Q: What does HSE06 hybrid DFT give for ZrZnAl2 (space group P4/mmm) (remark: doubtful)?
A: The avg. Fermi velocity v<sub>F</sub> is 9.795 10⁵ m/s.